DFT results

r²SCAN on r²SCAN+rVV10 geometries gives the reaction Si-O + H2 → Si-H + H-O of one molecule with one Si-O bond in amorphous phase of HfSiO4 (for cleavage of an individual 1.62 Å Si–O bond chosen for a low-lying transition state, target Si bearing 4 O, departing O shared by 1 Si and 2 Hf at 98° and 155° to that bond) (remark: barely checked against measurements; a learned potential made the glass; other bonds change too; probably about 0.2 eV too low, to judge by coupled cluster on molecules; the search is unsure in glasses with a metal; the attacked bond doesn't fully break) an E(TS) − E(free molecule) − E(empty glass) of 1.58 eV and an E_act with respect to the molecule's most favorable state next to the bond of 1.28 eV.
rev-vdW-DF2 gives CH3C(O)CHC(CH)O on the Si-terminated (111) surface of CoSi2 a q_Bader(ads) of -2.15 e, a work-function difference between the surface with and without the adsorbate, one adsorbate per 1.12 nm² of -0.60 eV and an upper end of the adsorbate's harmonic vibrational spectrum of 3095 cm^-1.